Relaxed structures from a DFT study of Mn on Al's site in YAl3N4 (Cm)

They can include metastable forms and reference structures, such as a clean host or a free molecule. Learned potentials proposed many of the starting structures, and made any amorphous part.

A periodic cell (Al26MnN36Y9, charge +2, atomic moments summing to 1.9 μB), relaxed in r2SCAN with forces of up to 0.26 eV/Å left:
72
Lattice="0 -9.8123 0 9.1326 0 5.0285 -8.6343 -4.9061 5.0669" pbc="T T T"
Y 0.097 -9.814 0.093
N 0.007 -8.097 1.325
N 0.004 -1.718 1.326
N 0.128 -4.908 1.414
Al 1.756 -8.193 2.021
Al 1.754 -1.621 2.02
Al 1.834 -4.907 2.135
Al -1.381 -8.155 2.508
Al -1.366 -4.907 2.5
Al -1.382 -1.659 2.511
N -1.212 -9.813 3.437
N 4.707 -4.909 3.443
N 4.925 -8.205 3.463
N -1.294 -6.539 3.532
N -1.295 -3.277 3.534
N 4.929 -1.61 3.464
N 1.279 -8.182 3.907
N 1.276 -1.63 3.906
N -4.624 -9.811 3.969
N 7.137 -9.814 3.978
N -4.684 -6.513 3.956
N 1.255 -4.906 3.987
N -4.689 -3.298 3.955
Al 0.399 -9.812 4.449
Al -5.658 -4.907 4.412
Al -5.521 -11.443 4.471
Al -5.519 -8.18 4.47
Al 0.38 -6.563 4.464
Al 6.324 -4.907 4.491
Al 0.379 -3.251 4.465
Al 6.443 -8.035 4.683
Al 6.446 -1.779 4.685
Y 3.23 -8.188 4.945
Y 3.228 -1.625 4.942
Y -2.681 -9.813 5.037
Y -8.585 -11.385 5.057
Y -8.582 -8.242 5.057
Y -2.799 -6.486 5.118
Y 3.179 -4.908 5.067
Y -2.806 -3.328 5.115
N -6.267 -4.907 6.231
N 3.353 -9.814 6.305
N 3.38 -6.599 6.334
N 3.379 -3.214 6.332
N -2.568 -11.478 6.386
N -2.569 -8.151 6.388
N -5.818 -11.465 6.55
N 0.091 -9.812 6.496
N 0.169 -6.612 6.487
N 6.01 -4.905 6.509
N 0.17 -3.202 6.486
N -5.819 -8.161 6.55
N 6.009 -8.168 6.557
N -2.234 -4.904 6.566
N 6.009 -1.646 6.558
Al -0.847 -11.439 7.127
Al 5.03 -9.812 7.137
Al -0.847 -8.188 7.129
Al 5.047 -6.534 7.14
Al 5.046 -3.277 7.14
Al -0.402 -4.907 7.155
Al 1.909 -13.004 7.444
Al 1.884 -9.812 7.447
Al 1.908 -6.619 7.442
Al -4.049 -11.41 7.474
Al -4.05 -8.218 7.475
Mn -3.093 -4.908 8.023
N 1.823 -4.906 8.3
N 2.028 -11.422 8.461
N 2.029 -8.202 8.46
N -1.391 -11.409 9.023
N -1.389 -8.218 9.025

A periodic cell (Al26MnN36Y9, atomic moments summing to 3.7 μB), relaxed in r2SCAN with forces of up to 0.22 eV/Å left:
72
Lattice="0 -9.8123 0 9.1326 0 5.0285 -8.6343 -4.9061 5.0669" pbc="T T T"
Y 0.076 -9.817 0.061
N 0.115 -8.131 1.353
N 0.132 -4.909 1.358
N 0.113 -1.688 1.353
Al 1.824 -8.161 2.078
Al 1.84 -4.908 2.089
Al 1.822 -1.653 2.076
Al -1.355 -8.164 2.457
Al -1.347 -4.909 2.468
Al -1.356 -1.653 2.458
N -1.192 -9.815 3.416
N 4.749 -8.104 3.411
N 4.713 -4.907 3.431
N 4.749 -1.709 3.409
N -1.239 -6.541 3.475
N -1.239 -3.277 3.475
N -4.633 -9.814 3.95
N 1.296 -8.171 3.955
N -4.628 -6.537 3.975
N 1.281 -4.907 3.96
N -4.629 -3.28 3.977
N 1.295 -1.643 3.954
Al -5.514 -11.448 4.474
Al 0.413 -9.814 4.459
Al -5.514 -8.18 4.473
Al 6.365 -8.174 4.452
Al 0.397 -6.547 4.475
Al -5.546 -4.908 4.465
Al 6.329 -4.908 4.454
Al 0.397 -3.271 4.474
Al 6.365 -1.641 4.452
Y -2.693 -9.812 5.008
Y 3.243 -8.167 5.019
Y 3.214 -4.912 5.043
Y 3.241 -1.653 5.018
Y -2.715 -13.098 5.106
Y -2.716 -6.527 5.106
N -2.556 -11.425 6.379
N 3.362 -9.817 6.351
N -2.557 -8.201 6.379
N 3.366 -6.55 6.383
N 3.366 -3.27 6.382
N -5.822 -11.441 6.517
N 0.116 -9.814 6.501
N -5.824 -8.187 6.516
N 6.021 -8.175 6.494
N 0.118 -6.552 6.512
N -5.984 -4.907 6.453
N -2.486 -4.906 6.502
N 6.027 -4.908 6.5
N 0.118 -3.264 6.511
N 6.019 -1.643 6.494
Al -0.851 -11.438 7.13
Al 5.06 -9.815 7.109
Al -0.852 -8.189 7.13
Al 5.068 -6.543 7.132
Al 5.067 -3.274 7.132
Al -0.768 -4.908 7.201
Al -4.046 -11.411 7.484
Al 1.891 -9.816 7.475
Al -4.047 -8.217 7.483
Al 1.882 -6.557 7.485
Mn -4.056 -4.908 7.51
Al 1.884 -3.261 7.486
N 1.982 -4.909 8.448
N 2.015 -11.445 8.472
N 2.014 -8.186 8.47
N -1.407 -11.436 8.998
N -1.409 -8.19 8.997
N -1.361 -4.908 9.06
Y 0.512 -11.434 10.081
Y 0.511 -8.196 10.08

A periodic cell (Al26MnN36Y9, charge -2, atomic moments summing to 3.9 μB), relaxed in r2SCAN with forces of up to 0.21 eV/Å left:
72
Lattice="0 -9.8123 0 9.1326 0 5.0285 -8.6343 -4.9061 5.0669" pbc="T T T"
N 0.105 -8.139 1.359
N 0.152 -4.909 1.393
N 0.106 -1.678 1.362
Al 1.832 -8.204 2.077
Al 1.865 -4.907 2.111
Al 1.834 -1.608 2.079
Al -1.345 -8.161 2.483
Al -1.349 -4.908 2.482
Al -1.344 -1.652 2.485
Mn 4.477 -9.817 2.609
N -1.19 -9.812 3.443
N 4.755 -4.91 3.42
N 4.805 -7.987 3.514
N -1.238 -6.53 3.483
N -1.239 -3.287 3.483
N 4.804 -1.835 3.522
N 1.247 -8.151 3.945
N 1.243 -1.66 3.946
N -4.625 -9.811 3.986
N -4.634 -6.536 3.964
N 1.309 -4.906 3.983
N -4.637 -3.274 3.963
Al -5.56 -4.906 4.434
Al -5.506 -11.453 4.485
Al 0.423 -9.812 4.457
Al -5.507 -8.171 4.486
Al 6.376 -8.159 4.483
Al 0.392 -6.532 4.49
Al 6.361 -4.906 4.45
Al 0.391 -3.283 4.49
Al 6.376 -1.656 4.486
Y 3.217 -11.392 4.962
Y -2.686 -9.813 5.033
Y 3.221 -8.233 4.96
Y 3.269 -4.905 5.044
Y -2.73 -13.111 5.121
Y -8.59 -11.432 5.083
Y -8.587 -8.195 5.084
Y -2.727 -6.517 5.122
Y -8.529 -4.91 5.115
N -6.085 -4.904 6.309
N -2.526 -11.422 6.393
N 3.38 -9.811 6.415
N -2.527 -8.206 6.395
N 3.373 -6.561 6.366
N -2.474 -4.908 6.427
N 3.372 -3.252 6.367
N -5.81 -11.449 6.527
N 0.14 -9.812 6.512
N -5.809 -8.178 6.528
N 6.05 -8.174 6.54
N 0.129 -6.563 6.52
N 6.03 -4.907 6.496
N 0.128 -3.25 6.52
N 6.05 -1.637 6.541
Al -0.83 -11.437 7.145
Al 5.07 -9.812 7.129
Al -0.831 -8.187 7.146
Al 5.058 -6.558 7.125
Al 5.057 -3.255 7.124
Al -0.812 -4.907 7.18
Al -4.005 -11.417 7.518
Al 1.909 -9.811 7.492
Al -4.007 -8.212 7.52
Al 1.894 -6.554 7.464
Al 1.893 -3.257 7.465
N 1.979 -4.906 8.402
N 2.02 -11.449 8.487
N 2.021 -8.174 8.486
N -1.351 -11.422 9.019
N -1.349 -8.203 9.021
N -1.358 -4.907 9.066

A periodic cell (Al26MnN36Y9, charge -1, atomic moments summing to 4.5 μB), relaxed in r2SCAN with forces of up to 0.11 eV/Å left:
72
Lattice="0 -9.8123 0 9.1326 0 5.0285 -8.6343 -4.9061 5.0669" pbc="T T T"
Y 0.07 -0.004 0.039
N 0.098 -8.139 1.343
N 0.097 -1.681 1.344
N 0.147 -4.91 1.364
Al 1.814 -8.176 2.059
Al 1.856 -4.908 2.091
Al 1.814 -1.641 2.059
Al -1.356 -8.167 2.463
Al -1.338 -4.909 2.469
Al -1.356 -1.65 2.465
N -1.205 -9.814 3.433
N 4.732 -4.909 3.421
N 4.753 -8.043 3.507
N -1.222 -6.539 3.462
N -1.223 -3.279 3.462
N 4.752 -1.777 3.51
N 1.281 -8.177 3.935
N 1.279 -1.637 3.935
N -4.634 -9.813 3.968
N -4.643 -6.534 3.964
N 1.298 -4.907 3.964
N -4.644 -3.28 3.964
Al 6.342 -4.908 4.446
Al -5.515 -11.453 4.476
Al 0.404 -9.814 4.454
Al -5.515 -8.174 4.476
Al 6.355 -8.167 4.469
Al 0.4 -6.544 4.473
Al -5.562 -4.907 4.455
Al 0.399 -3.272 4.473
Al 6.355 -1.649 4.469
Y -2.699 -9.814 5.039
Y 3.221 -8.179 5.019
Y 3.243 -4.91 5.033
Y 3.219 -1.639 5.02
Y -8.611 -11.433 5.059
Y -8.61 -8.198 5.059
Y -2.716 -6.529 5.084
Y -2.717 -3.288 5.084
N -2.546 -11.435 6.392
N 3.372 -9.815 6.378
N -2.546 -8.194 6.393
N 3.366 -6.547 6.375
N -6.051 -4.908 6.376
N -2.457 -4.909 6.386
N 3.366 -3.272 6.376
N -5.818 -11.449 6.518
N 0.123 -9.813 6.501
N -5.818 -8.179 6.518
N 6.03 -8.176 6.523
N 0.132 -6.562 6.507
N 6.03 -4.907 6.497
N 0.132 -3.253 6.507
N 6.03 -1.64 6.524
Al -0.844 -11.445 7.133
Al 5.066 -9.814 7.123
Al -0.844 -8.182 7.134
Al 5.062 -6.546 7.128
Al 5.061 -3.269 7.128
Al -0.803 -4.907 7.162
Al -4.025 -11.429 7.513
Al 1.895 -9.814 7.481
Al -4.026 -8.201 7.513
Al 1.883 -6.551 7.474
Mn -4.107 -4.911 7.528
Al 1.883 -3.265 7.475
N 1.975 -4.908 8.426
N 2.014 -11.447 8.472
N 2.014 -8.181 8.472
N -1.385 -11.432 9.005
N -1.385 -8.195 9.006
N -1.378 -4.907 9.041

A periodic cell (Al26MnN36Y9, charge +1, atomic moments summing to 2.8 μB), relaxed in r2SCAN with forces of up to 0.36 eV/Å left:
72
Lattice="0 -9.8123 0 9.1326 0 5.0285 -8.6343 -4.9061 5.0669" pbc="T T T"
Y 0.041 -9.818 0.05
N 0.032 -8.123 1.327
N 0.028 -1.702 1.325
N 0.13 -4.913 1.415
Al 1.779 -8.197 2.024
Al 1.775 -1.621 2.024
Al 1.842 -4.912 2.124
Al -1.369 -8.157 2.499
Al -1.363 -4.912 2.501
Al -1.369 -1.668 2.502
Mn 5.405 -0.01 2.976
N -1.209 -9.818 3.43
N 4.722 -4.906 3.436
N 4.876 -8.084 3.483
N -1.275 -6.544 3.521
N -1.276 -3.286 3.523
N 4.877 -1.73 3.496
N 7.066 -9.818 3.947
N 1.277 -8.181 3.908
N 1.271 -1.634 3.906
N -4.618 -9.812 3.955
N -4.672 -6.52 3.965
N 1.274 -4.907 3.984
N -4.679 -3.295 3.963
Al 0.402 -9.813 4.444
Al -5.633 -4.906 4.442
Al -5.512 -11.444 4.467
Al -5.511 -8.179 4.465
Al 0.388 -6.559 4.463
Al 6.336 -4.904 4.477
Al 0.384 -3.26 4.465
Al 6.395 -8.01 4.64
Al 6.401 -1.8 4.65
Y -2.684 -9.804 5.037
Y 3.23 -8.181 4.955
Y 3.221 -1.637 4.958
Y -2.788 -13.112 5.123
Y -8.568 -11.406 5.063
Y -8.566 -8.23 5.062
Y -2.783 -6.48 5.127
Y 3.216 -4.91 5.052
N 3.372 -9.816 6.312
N -6.231 -4.911 6.264
N -2.551 -11.435 6.397
N -2.555 -8.161 6.4
N 3.374 -6.581 6.352
N 3.376 -3.237 6.353
N -5.817 -11.456 6.532
N 0.115 -9.808 6.491
N -5.821 -8.174 6.536
N 0.163 -6.588 6.493
N -2.324 -4.886 6.5
N 6.019 -4.909 6.505
N 0.169 -3.216 6.494
N 6.022 -8.159 6.55
N 6.025 -1.66 6.556
Al -0.834 -11.429 7.131
Al 5.049 -9.816 7.121
Al -0.836 -8.186 7.133
Al 5.047 -6.531 7.147
Al -0.558 -4.902 7.105
Al 5.048 -3.285 7.147
Al 1.901 -9.812 7.449
Al -4.038 -11.408 7.498
Al -4.042 -8.219 7.496
Al 1.899 -6.589 7.46
Al 1.902 -3.224 7.461
N 1.876 -4.907 8.359
N 2.033 -11.426 8.456
N 2.034 -8.197 8.453
N -1.361 -11.4 9.025
N -1.359 -8.222 9.027

A periodic cell (Al26MnN36Y9, charge +3, atomic moments summing to 1 μB), relaxed in r2SCAN with forces of up to 0.31 eV/Å left:
72
Lattice="0 -9.8123 0 9.1326 0 5.0285 -8.6343 -4.9061 5.0669" pbc="T T T"
Y 0.001 -6.551 0.004
Y 0.004 -3.267 0.005
N 0.146 -4.909 1.34
N 0.201 -8.193 1.367
N 0.2 -1.627 1.372
N 2.963 -9.815 1.92
Al 1.829 -4.909 2.11
Al 1.827 -8.088 2.206
Al 1.826 -1.728 2.21
Al -1.339 -4.909 2.447
Mn 4.596 -9.814 2.537
Al -1.304 -8.198 2.468
Al -1.305 -1.622 2.472
N -1.189 -9.816 3.449
N 4.799 -8.256 3.399
N -1.247 -6.551 3.444
N 4.698 -4.909 3.432
N -1.25 -3.272 3.45
N 4.811 -1.557 3.394
N -4.608 -6.556 3.883
Al -5.448 -4.908 3.857
N -4.612 -3.257 3.88
N -4.635 -9.813 3.965
N 1.283 -8.152 4.036
N 1.251 -4.909 3.967
N 1.28 -1.667 4.039
Al -5.532 -11.45 4.441
Al -5.53 -8.177 4.443
Al 0.399 -9.815 4.517
Al 6.428 -8.203 4.522
Al 0.368 -6.535 4.489
Al 6.313 -4.908 4.462
Al 0.365 -3.285 4.492
Al 6.432 -1.612 4.525
Y -2.695 -9.809 5.037
Y 3.256 -8.197 5.031
Y -2.738 -6.519 5.047
Y 3.179 -4.912 5.041
Y -2.746 -3.289 5.05
Y 3.257 -1.619 5.024
Y -8.502 -4.91 5.069
N -2.595 -11.476 6.377
N 3.334 -9.819 6.386
N -2.596 -8.143 6.38
N 3.369 -6.572 6.37
N 3.366 -3.246 6.364
N 0.061 -9.812 6.529
N 6.047 -8.207 6.469
N 0.043 -6.536 6.501
N -2.654 -4.907 6.55
N 6.025 -4.907 6.475
N 0.043 -3.279 6.5
N 6.05 -1.612 6.471
N -5.81 -11.46 6.552
N -5.811 -8.168 6.554
Al 5.12 -6.587 7.046
Al 5.116 -3.228 7.045
Al -0.89 -11.449 7.137
Al 5.061 -9.816 7.131
Al -0.889 -8.177 7.14
Al -0.789 -4.907 7.205
Al 1.822 -6.597 7.418
Al 1.822 -3.218 7.417
Al -4.063 -11.407 7.464
Al 1.835 -9.816 7.487
Al -4.066 -8.223 7.464
N 1.952 -4.908 8.322
N 1.979 -11.455 8.468
N 1.982 -8.177 8.467
N -1.45 -11.462 9.007
N -1.447 -8.167 9.009
N -1.33 -4.907 9.049

A periodic cell (Al26MnN36Y9, charge +2, atomic moments summing to 1.9 μB), relaxed in r2SCAN with forces of up to 0.31 eV/Å left:
72
Lattice="0 -9.8123 0 9.1326 0 5.0285 -8.6343 -4.9061 5.0669" pbc="T T T"
Y 0.017 -9.815 0.024
N 0.163 -8.181 1.351
N 0.144 -4.909 1.358
N 0.162 -1.637 1.35
Al 1.869 -8.169 2.084
Al 1.863 -4.907 2.069
Al 1.868 -1.647 2.082
Al -1.336 -8.189 2.442
Al -1.363 -4.909 2.427
Al -1.336 -1.628 2.443
N -1.213 -9.815 3.428
N 4.722 -8.172 3.413
N -1.246 -6.549 3.432
N 4.714 -4.906 3.414
N -1.247 -3.272 3.433
N 4.72 -1.637 3.414
N -4.635 -9.814 3.948
N 1.283 -4.907 3.942
N 1.283 -8.169 3.963
N -4.613 -6.542 3.972
N -4.616 -3.274 3.971
N 1.279 -1.646 3.961
Al 0.399 -6.532 4.366
Al 0.397 -3.285 4.368
Al -5.512 -11.443 4.479
Al 0.392 -9.813 4.463
Al -5.51 -8.184 4.481
Al 6.306 -8.12 4.455
Al -5.502 -4.909 4.497
Al 6.312 -4.908 4.466
Al 6.305 -1.693 4.455
Y -2.713 -9.809 5.026
Y 3.22 -8.171 5.044
Y 3.217 -4.912 5.032
Y 3.215 -1.647 5.044
Y -8.617 -11.445 5.075
Y -8.618 -8.185 5.074
Y -2.7 -6.525 5.062
Y -2.704 -3.277 5.061
N -2.567 -11.456 6.375
N 3.354 -9.816 6.37
N -2.568 -8.16 6.375
N 3.359 -6.538 6.393
N 3.357 -3.283 6.391
N -5.815 -11.446 6.516
N 0.099 -9.81 6.516
N -5.814 -8.181 6.518
N 6.038 -8.187 6.462
N -5.761 -4.908 6.535
N -2.424 -4.901 6.527
N 6.022 -4.908 6.488
N 6.038 -1.629 6.462
N 0.06 -6.482 6.575
N 0.061 -3.329 6.569
Al 5.06 -9.815 7.107
Al 5.074 -6.54 7.122
Al 5.072 -3.277 7.122
Al -0.897 -11.404 7.168
Al -0.898 -8.216 7.17
Mn -0.806 -4.905 7.168
Al -4.058 -11.436 7.489
Al 1.888 -9.814 7.495
Al -4.059 -8.187 7.49
Al 1.944 -6.534 7.557
Al -4.073 -4.905 7.573
Al 1.942 -3.282 7.555
N 2.002 -11.449 8.481
N 2.004 -8.179 8.482
N 2.015 -4.908 8.523
N -1.4 -4.907 8.934
N -1.422 -11.436 9.013
N -1.425 -8.19 9.015

A periodic cell (Al26MnN36Y9, atomic moments summing to 3.7 μB), relaxed in r2SCAN with forces of up to 0.12 eV/Å left:
72
Lattice="0 -9.8123 0 9.1326 0 5.0285 -8.6343 -4.9061 5.0669" pbc="T T T"
N 0.152 -8.175 1.335
N 0.149 -4.908 1.34
N 0.151 -1.642 1.336
Al 1.862 -8.177 2.071
Al 1.855 -4.907 2.08
Al 1.861 -1.637 2.07
Al -1.329 -8.174 2.453
Al -1.33 -4.908 2.452
Al -1.329 -1.641 2.454
N -1.206 -9.813 3.429
N 4.686 -8.159 3.444
N -1.212 -6.545 3.443
N 4.714 -4.907 3.423
N -1.212 -3.272 3.443
N 4.686 -1.654 3.444
N 1.299 -8.188 3.92
N 1.298 -4.907 3.945
N 1.298 -1.624 3.92
N -4.627 -9.812 3.968
N 7.126 -9.813 4.024
N -4.617 -6.53 3.984
N -4.617 -3.284 3.985
Al 0.411 -9.813 4.448
Al 6.329 -4.908 4.447
Al -5.509 -11.451 4.482
Al -5.511 -8.174 4.483
Al 6.293 -8.149 4.479
Al 0.417 -6.558 4.455
Al -5.535 -4.908 4.471
Al 0.416 -3.257 4.455
Al 6.293 -1.666 4.479
Y -2.698 -9.811 5.042
Y 9.11 -9.815 5.04
Y 3.222 -4.91 5.043
Y 3.189 -11.46 5.057
Y 3.191 -8.171 5.057
Y -2.68 -6.522 5.081
Y -2.681 -3.288 5.082
N 0.167 -12.968 6.433
N -2.566 -11.449 6.391
N 3.365 -9.816 6.384
N -2.568 -8.173 6.391
N 0.166 -6.657 6.434
N 3.378 -6.536 6.397
N 3.379 -3.284 6.398
N -5.813 -11.446 6.516
N 0.114 -9.812 6.501
N -5.813 -8.18 6.516
N 6.029 -8.169 6.514
N -5.799 -4.907 6.512
N -2.538 -4.906 6.5
N 6.041 -4.907 6.496
N 6.031 -1.645 6.515
Al -0.844 -11.436 7.118
Al 5.068 -9.814 7.128
Al -0.846 -8.189 7.117
Al 5.077 -6.535 7.139
Al 5.078 -3.28 7.14
Mn -0.824 -4.907 7.221
Al -4.052 -11.442 7.503
Al 1.883 -9.814 7.494
Al -4.053 -8.182 7.503
Al 1.871 -6.561 7.47
Al 1.871 -3.254 7.471
Al -4.071 -4.906 7.569
N 2.014 -11.448 8.482
N 2.013 -8.179 8.48
N 1.951 -4.908 8.46
N -1.422 -11.45 8.998
N -1.423 -8.176 8.998
Y 0.511 -11.446 10.085
Y 0.51 -8.182 10.085

A periodic cell (Al26MnN36Y9, charge -2, atomic moments summing to 3.9 μB), relaxed in r2SCAN with forces of up to 0.30 eV/Å left:
72
Lattice="0 -9.8123 0 9.1326 0 5.0285 -8.6343 -4.9061 5.0669" pbc="T T T"
N 0.134 -8.218 1.281
N 0.181 -4.907 1.323
N 0.131 -1.598 1.28
Al 1.82 -8.199 2.065
Al 1.88 -4.906 2.077
Al 1.819 -1.615 2.064
Al -1.337 -8.193 2.416
Al -1.311 -4.907 2.433
Al -1.338 -1.618 2.416
Al 4.486 -9.814 2.525
N -1.191 -6.563 3.349
N -1.195 -3.249 3.349
N -1.224 -9.811 3.432
N 4.723 -4.908 3.409
N 4.633 -8.141 3.497
N 4.632 -1.673 3.497
N 1.251 -8.175 3.905
N 1.349 -4.904 3.932
N 1.249 -1.635 3.904
N -4.615 -9.813 3.988
N -4.58 -6.537 4.002
N -4.582 -3.278 4.003
N 7.06 -9.813 4.106
Al 0.39 -9.812 4.436
Al 6.331 -4.908 4.447
Al -5.477 -11.463 4.505
Al -5.478 -8.163 4.505
Al 6.27 -8.185 4.492
Al 0.373 -6.502 4.466
Al -5.487 -4.908 4.521
Al 0.371 -3.312 4.465
Al 6.269 -1.629 4.493
Y 3.258 -4.91 5.05
Y 3.121 -11.466 5.077
Y -2.69 -9.816 5.07
Y 3.124 -8.164 5.077
Y -2.599 -6.473 5.08
Y -2.6 -3.341 5.079
N -2.555 -11.466 6.409
N 3.36 -9.816 6.394
N -2.556 -8.163 6.409
N 3.407 -6.534 6.406
N 3.407 -3.284 6.407
N 0.256 -12.887 6.452
N -5.814 -11.459 6.519
N 0.122 -9.813 6.524
N -5.813 -8.167 6.519
N 6.007 -8.171 6.542
N 0.255 -6.74 6.452
N -5.863 -4.907 6.548
N -2.789 -4.908 6.458
N 6.047 -4.906 6.49
N 6.009 -1.643 6.541
Mn -0.783 -4.906 6.892
Al -0.835 -11.441 7.136
Al 5.065 -9.813 7.136
Al -0.835 -8.184 7.138
Al 5.097 -6.542 7.162
Al 5.096 -3.271 7.162
Al -4.047 -11.467 7.512
Al 1.896 -9.814 7.522
Al -4.046 -8.161 7.513
Al 1.91 -6.558 7.494
Al 1.91 -3.259 7.496
N 2.046 -11.444 8.512
N 2.046 -8.184 8.51
N 2.051 -4.909 8.472
N -1.428 -11.456 9.018
N -1.429 -8.169 9.019
Y 0.428 -4.907 9.973
Y 0.511 -11.456 10.085
Y 0.511 -8.17 10.084

A periodic cell (Al26MnN36Y9, charge -1, atomic moments summing to 4.6 μB), relaxed in r2SCAN with forces of up to 0.18 eV/Å left:
72
Lattice="0 -9.8123 0 9.1326 0 5.0285 -8.6343 -4.9061 5.0669" pbc="T T T"
N 0.139 -8.188 1.317
N 0.161 -4.907 1.332
N 0.138 -1.626 1.316
Al 1.844 -8.19 2.063
Al 1.861 -4.906 2.081
Al 1.844 -1.623 2.061
Al -1.33 -8.177 2.447
Al -1.316 -4.907 2.45
Al -1.33 -1.635 2.447
N -1.212 -9.812 3.439
N -1.188 -6.539 3.426
N 4.711 -4.907 3.429
N -1.189 -3.273 3.424
N 4.679 -8.165 3.452
N 4.679 -1.648 3.452
N 1.295 -8.195 3.91
N 1.308 -4.906 3.946
N 1.295 -1.617 3.909
N -4.625 -9.812 3.981
N -4.617 -6.545 3.982
N -4.616 -3.268 3.984
N 7.103 -9.813 4.112
Al 0.406 -9.813 4.448
Al -5.506 -11.451 4.491
Al -5.507 -8.174 4.49
Al 6.29 -8.171 4.495
Al 0.423 -6.562 4.458
Al -5.508 -4.907 4.486
Al 6.329 -4.907 4.452
Al 0.422 -3.251 4.457
Al 6.289 -1.642 4.496
Y 3.182 -11.455 5.055
Y -2.698 -9.815 5.065
Y 3.183 -8.175 5.056
Y -2.676 -6.535 5.062
Y 3.227 -4.909 5.051
Y -2.674 -3.28 5.064
N 0.21 -12.928 6.423
N -2.561 -11.448 6.413
N 3.363 -9.815 6.392
N -2.561 -8.18 6.412
N 0.213 -6.702 6.424
N 3.388 -6.541 6.391
N -2.689 -4.909 6.379
N 3.387 -3.276 6.392
N -5.815 -11.451 6.523
N 0.117 -9.813 6.507
N -5.815 -8.175 6.522
N 6.021 -8.165 6.543
N -5.842 -4.906 6.516
N 6.044 -4.906 6.504
N 6.021 -1.648 6.542
Al -0.835 -11.442 7.125
Al 5.066 -9.813 7.138
Al -0.835 -8.185 7.125
Al 5.077 -6.539 7.145
Al 5.076 -3.274 7.147
Mn -0.831 -4.91 7.169
Al -4.047 -11.454 7.514
Al 1.882 -9.814 7.503
Al -4.047 -8.173 7.514
Al 1.882 -6.558 7.473
Al -4.092 -4.907 7.528
Al 1.881 -3.258 7.474
N 2.02 -11.446 8.492
N 2.019 -8.182 8.491
N 2.021 -4.908 8.456
N -1.427 -11.453 9.011
N -1.429 -8.172 9.011
Y 0.474 -4.908 10.039
Y 0.507 -11.448 10.083
Y 0.506 -8.177 10.082

A periodic cell (Al26MnN36Y9, charge +1, atomic moments summing to 2.8 μB), relaxed in r2SCAN with forces of up to 0.32 eV/Å left:
72
Lattice="0 -9.8123 0 9.1326 0 5.0285 -8.6343 -4.9061 5.0669" pbc="T T T"
N 0.157 -8.183 1.344
N 0.146 -4.908 1.342
N 0.154 -1.635 1.344
Al 1.864 -8.173 2.08
Al 1.86 -4.906 2.07
Al 1.862 -1.641 2.08
Al -1.343 -4.909 2.437
Al 4.55 -9.81 2.522
Al -1.332 -8.18 2.45
Al -1.332 -1.637 2.453
N -1.213 -9.814 3.432
N 4.694 -8.157 3.434
N -1.226 -6.545 3.442
N 4.723 -4.906 3.407
N -1.229 -3.276 3.444
N 4.692 -1.651 3.434
N 1.288 -8.179 3.944
N 1.301 -4.907 3.934
N 1.285 -1.637 3.943
N -4.633 -9.813 3.96
N 7.146 -9.812 3.963
N -4.61 -6.532 3.981
N -4.614 -3.28 3.98
Al 0.414 -6.537 4.421
Al 6.326 -4.907 4.449
Al 0.412 -3.28 4.421
Al -5.512 -11.45 4.476
Al 0.4 -9.814 4.454
Al -5.51 -8.175 4.478
Al 6.294 -8.14 4.474
Al -5.523 -4.908 4.488
Al 6.292 -1.674 4.473
Y -2.707 -9.812 5.037
Y 9.11 -9.812 5.04
Y 3.23 -4.91 5.029
Y -8.62 -11.457 5.064
Y -8.62 -8.174 5.064
Y 3.2 -8.168 5.056
Y -2.686 -6.512 5.073
Y -2.693 -3.293 5.073
Y 3.197 -1.652 5.056
N -2.564 -11.464 6.379
N 3.363 -9.816 6.379
N -2.565 -8.156 6.378
N 3.375 -6.53 6.393
N 3.373 -3.291 6.393
N -5.815 -11.446 6.509
N 0.105 -9.813 6.51
N -5.815 -8.179 6.51
N 6.033 -8.175 6.495
N 0.132 -6.533 6.47
N -5.779 -4.908 6.529
N 6.038 -4.907 6.489
N 0.13 -3.285 6.472
N 6.035 -1.639 6.496
N -2.485 -4.905 6.555
Al -0.869 -11.438 7.141
Al 5.067 -9.815 7.12
Al -0.869 -8.186 7.141
Al 5.08 -6.534 7.13
Al 5.078 -3.28 7.13
Mn -0.818 -4.909 7.196
Al -4.057 -11.441 7.492
Al 1.888 -9.813 7.494
Al -4.057 -8.182 7.493
Al 1.91 -6.536 7.506
Al 1.908 -3.279 7.506
N 2.005 -11.454 8.471
N 2.005 -8.173 8.472
N 1.982 -4.908 8.499
N -1.42 -11.449 9.001
N -1.42 -8.175 9.001
